formula & symmetry & system & functional & remark & result \\
\hline
Sn$_{2}$PtPdS$_{8}$ & P$\bar{1}$, no. 2 & - & DD-r2SCANH & - & theoretical E$_{gap}$ 1.07 eV \\
NbPt8 & I4/mmm & (001) surface, 5.9 Å film & HSE & - & average DOS within approximately ±0.2 eV of the Fermi level 0.650 states/eV per atom \\
ordered W$_{0.25}$Mo$_{0.75}$Se$_{2}$ & Cm, no. 8 & - & rev-vdW-DF2 & - & E$_{form}$ -0.65 eV atom⁻¹ \\
Pd$_{3}$IrSc$_{2}$Si$_{4}$ & C222, no. 21 & - & HSE & - & average DOS within approximately ±0.4 eV of the Fermi level 0.325 states/eV per atom \\
InCuPd$_{2}$ & P4/mmm, no. 123 & iron substituting for copper, 1 in 8 & r²SCAN & - & unit-cell parameter a 4.065 Å; c lattice constant 3.702 Å; ⟨d$_{NN}$⟩ (dopant site, 12-fold coordination) 2.795 Å; volumetric strain based on volume per atom 0.322 % \\
ReFeCa$_{2}$O$_{6}$ & P2$_{1}$/c, no. 14 & - & GGA-PBEsol & doubtful & V/N 11.2 Å3/atom \\
KRbGe$_{2}$H$_{6}$ & Pm, no. 6 & - & HSE & - & mean bond length at the K site for 9-fold coordination 2.977 Å; mean bond length at the Rb site for 9-fold coordination 3.011 Å \\
MgScAu2Si2 & P-6m2 & (11-20) surface, 8.4 Å film & r2SCAN+SOC & - & average DOS within approximately ±0.2 eV of the Fermi level 0.390 states/eV per atom \\
Cu4ZnAl & C2/m & (010) surface, 5.2 Å film & EV93 & - & average DOS within approximately ±0.2 eV of the Fermi level 0.318 states/eV per atom \\
Na4RuH6 & R-3c & Rh substituting for Ru, 1 in 4 & HSE & doubtful & net spin magnetic moment per cell 0.499 Bohr magnetons; highest spin moment of any atom 0.157 Bohr magnetons \\
Zn$_{3}$PdY$_{3}$Ge$_{2}$ & P31m, no. 157 & neutral zinc on the germanium site, 54-atom cell & r2SCAN+rVV10 & - & average DOS within approximately ±0.4 eV of the Fermi level 0.396 states/eV per atom \\
Ta4CuTe4Se4 & F-43m & neutral Se vacancy, 52-atom cell & r2SCAN+D3(BJ) & - & average DOS within approximately ±0.4 eV of the Fermi level 0.612 states/eV per atom \\